Simulation summary

According to PBEsol, a 2D form of GaAlTe<sub>2</sub> (+1.6% equibiaxial in-plane strain) has an avg. NN distance r<sub>NN</sub> of 2.581 Å, a thickness d from the bottommost to the topmost atom of 4.988 Å, a d<sub>min</sub>(Al–first shell) of 2.477 Å and a largest Al–ligand distance in the first coordination shell of 2.685 Å.
At the WC level, TiHfCN in P4/mmm shows a calculated energy band gap of 0.00 eV.
At the MS2 level, a 2D form of GeBi<sub>2</sub>Te<sub>4</sub> (+3% equibiaxial in-plane strain) (remark: doubtful) shows an electron affinity (EA) of 4.79 eV.
According to PET-MAD-S 1.6 (machine-learned potential), W<sub>2</sub>AuAl<sub>5</sub> in #123 (ε<sub>biax</sub> = +1.5% in the (001) plane) has an energy difference ΔE with respect to the unstrained lattice of 8.477 meV/atom and a mean in-plane normal stress in the tension-positive convention of 5.563 GPa.
According to LDA, In<sub>7</sub>GaAs<sub>8</sub> in #6 (ε<sub>biax</sub> = -0.75% in the (001) plane) has a unit-cell parameter a of 7.274 Å, a unit-cell parameter b of 4.201 Å, a unit-cell edge length c of 14.10 Å, a crystal density of 5.762 g cm⁻³, an avg. NN distance r<sub>NN</sub> of 2.557 Å and a d<sub>min</sub>(In–first shell) of 2.582 Å.
At the PBEsol level, Sc<sub>3</sub>InN<sub>4</sub> in #12 (ε<sub>biax</sub> = -0.5% in the (001) plane) shows a mean atomic volume of 11.5 Å3/atom.
According to PBE, Cu<sub>2</sub>Cd<sub>3</sub>P<sub>10</sub> in #160 (+0.5% uniaxial strain parallel to [1-100]) (remark: doubtful) has a hole conductivity effective mass (directional harmonic mean) of 0.469 m_e.
According to PBEsol, TiGe in #194 has a DOS near E<sub>F</sub> (about ±0.2 eV) of 0.281 states/eV per atom.
According to PBEsol, a 2D form of GaSe has a valence band maximum below the vacuum level of 5.88 eV.
At the PBEsol level, a sheet of MoSSe shows an avg. NN distance r<sub>NN</sub> of 2.435 Å, a thickness d from the bottommost to the topmost atom of 3.225 Å, a unit-cell parameter a of 3.203 Å and an avg. NN distance at the Mo site (6 neighbors) of 2.455 Å.
According to PBE+D3(BJ), VMoSe<sub>4</sub> in #11 has a mean atomic volume of 19.8 Å3/atom.
At the PBE level, Sc2GaN3 in Immm (at 10 GPa) shows a calculated energy band gap of 0.83 eV.